First-principles data

compound; symmetry; case; theory; remark; highest optical phonon frequency at Γ [1/cm]
CaCu₂Sn₂; C2/m; uniaxially strained by -1.5% along [001]; DFT-r2SCAN; without LO-TO splitting; 222
ZnIn₃AsTe₄; P1; -; DFT-PBEsol; without LO-TO splitting; 221